Computed values

KBa$_{2}$MnCl$_{8}$ [P-1, no. 2] by r2SCAN+U+rVV10 → electron DOS mass m$_{de}$ 7.6 m_e, electron effective density of states (Nc) at 300 K 5.3e+20 cm^-3, gap to the next-higher conduction band in the same spin channel 4.40 eV, exchange splitting between the conduction band minima of the two spin channels 2.42 eV, effective mass of a hole (m*$_{h}$) 3.4 m_e, m*$_{DOS}$,h 3.2 m_e
KCeNiS$_{3}$ [Cmcm, no. 63] by r2SCAN → electron DOS mass m$_{de}$ 6.3 m_e, electron effective density of states (Nc) at 300 K 4e+20 cm^-3, gap to the next-higher conduction band in the same spin channel 0.00 eV, exchange splitting between the conduction band minima of the two spin channels 0.41 eV, effective mass of a hole (m*$_{h}$) 4.3 m_e, m*$_{DOS}$,h 4.9 m_e
TaBO4 [I41/amd] by r2SCAN → electron DOS mass m$_{de}$ 11 m_e, electron effective density of states (Nc) at 300 K 9.7e+20 cm^-3, energy separation to the next conduction band 0.37 eV, effective mass of a hole (m*$_{h}$) 2.0 m_e, m*$_{DOS}$,h 3.3 m_e, VB effective density of states at 300 K 1.5e+20 cm^-3
Rb2TbDyS4 [P2/m] by r2SCAN+rVV10 → electron DOS mass m$_{de}$ 1.3 m_e, electron effective density of states (Nc) at 300 K 3.6e+19 cm^-3, energy separation to the next conduction band 0.00 eV, effective mass of a hole (m*$_{h}$) 0.88 m_e, m*$_{DOS}$,h 1.7 m_e, VB effective density of states at 300 K 5.8e+19 cm^-3
γ-LiFeO$_{2}$ [I4$_{1}$/amd, no. 141] by r2SCAN+U → electron DOS mass m$_{de}$ 14 m_e, electron effective density of states (Nc) at 300 K 1.4e+21 cm^-3, gap to the next-higher conduction band in the same spin channel 0.00 eV, effective mass of a hole (m*$_{h}$) 1.9 m_e, m*$_{DOS}$,h 7.4 m_e, VB effective density of states at 300 K 5.1e+20 cm^-3
CaVAs$_{2}$O$_{7}$ [P2$_{1}$/c, no. 14] by r2SCAN+U → electron DOS mass m$_{de}$ 9.2 m_e, electron effective density of states (Nc) at 300 K 7e+20 cm^-3, gap to the next-higher conduction band in the same spin channel 0.00 eV, effective mass of a hole (m*$_{h}$) 13 m_e, m*$_{DOS}$,h 9.1 m_e, VB effective density of states at 300 K 6.9e+20 cm^-3
C$_{11}$H$_{12}$N$_{4}$ [C2/c, no. 15] by r2SCAN+rVV10 → electron DOS mass m$_{de}$ 11 m_e, electron effective density of states (Nc) at 300 K 9.5e+20 cm^-3, energy separation to the next conduction band 0.00 eV, effective mass of a hole (m*$_{h}$) 4.9 m_e, m*$_{DOS}$,h 4.7 m_e, VB effective density of states at 300 K 2.6e+20 cm^-3
C10H10F6O [P-1] by r2SCAN+rVV10 → electron DOS mass m$_{de}$ 6.3 m_e, electron effective density of states (Nc) at 300 K 4e+20 cm^-3, energy separation to the next conduction band 0.27 eV, effective mass of a hole (m*$_{h}$) 17 m_e, m*$_{DOS}$,h 14 m_e, VB effective density of states at 300 K 1.3e+21 cm^-3
CeCm(PO4)2 [I-4m2] by r2SCAN+U → electron DOS mass m$_{de}$ 13 m_e, electron effective density of states (Nc) at 300 K 1.1e+21 cm^-3, gap to the next-higher conduction band in the same spin channel 0.02 eV, exchange splitting between the conduction band minima of the two spin channels 0.90 eV, m*$_{DOS}$,h 22 m_e, VB effective density of states at 300 K 2.5e+21 cm^-3
monoclinic ScOF [P21/c] by r2SCAN → electron DOS mass m$_{de}$ 3.5 m_e, electron effective density of states (Nc) at 300 K 1.7e+20 cm^-3, energy separation to the next conduction band 0.01 eV, effective mass of a hole (m*$_{h}$) 1.8 m_e, m*$_{DOS}$,h 8.5 m_e, VB effective density of states at 300 K 6.2e+20 cm^-3
Li2PbPuCl8 [P-1] by r2SCAN+rVV10 → electron DOS mass m$_{de}$ 18 m_e, electron effective density of states (Nc) at 300 K 1.9e+21 cm^-3, gap to the next-higher conduction band in the same spin channel 0.34 eV, exchange splitting between the conduction band minima of the two spin channels 1.04 eV, effective mass of a hole (m*$_{h}$) 1.7 m_e, m*$_{DOS}$,h 2.0 m_e
Pb2MnWO6 [Fm-3m] by r2SCAN+U → electron DOS mass m$_{de}$ 2.7 m_e, electron effective density of states (Nc) at 300 K 1.1e+20 cm^-3, gap to the next-higher conduction band in the same spin channel 0.00 eV, effective mass of a hole (m*$_{h}$) 11 m_e, m*$_{DOS}$,h 18 m_e, VB effective density of states at 300 K 1.9e+21 cm^-3
Tl$_{3}$ICl$_{2}$ [Immm, no. 71] by r2SCAN+rVV10 → electron DOS mass m$_{de}$ 0.84 m_e, electron effective density of states (Nc) at 300 K 1.9e+19 cm^-3, energy separation to the next conduction band 0.99 eV, effective mass of a hole (m*$_{h}$) 0.42 m_e, m*$_{DOS}$,h 0.87 m_e, VB effective density of states at 300 K 2e+19 cm^-3
NaTl$_{2}$NpCl$_{6}$ [C2/m, no. 12] by r2SCAN+rVV10 → electron DOS mass m$_{de}$ 6.4 m_e, electron effective density of states (Nc) at 300 K 4e+20 cm^-3, gap to the next-higher conduction band in the same spin channel 0.00 eV, m*$_{DOS}$,h 16 m_e, VB effective density of states at 300 K 1.6e+21 cm^-3, valence-band separation E$_{v1}$ − E$_{v2}$ within the VBM spin channel 0.12 eV
Ba8As5H [I-4] by r2SCAN+rVV10 → electron DOS mass m$_{de}$ 2.2 m_e, electron effective density of states (Nc) at 300 K 8.4e+19 cm^-3, energy separation to the next conduction band 0.02 eV, effective mass of a hole (m*$_{h}$) 1.4 m_e, m*$_{DOS}$,h 3.2 m_e, VB effective density of states at 300 K 1.5e+20 cm^-3
C$_{14}$H$_{20}$CaO$_{2}$ [Fdd2, no. 43] by r2SCAN+rVV10 → electron DOS mass m$_{de}$ 3.4 m_e, electron effective density of states (Nc) at 300 K 1.6e+20 cm^-3, energy separation to the next conduction band 0.05 eV, m*$_{DOS}$,h 22 m_e, VB effective density of states at 300 K 2.6e+21 cm^-3, E(VB) − E(VB−1) 0.00 eV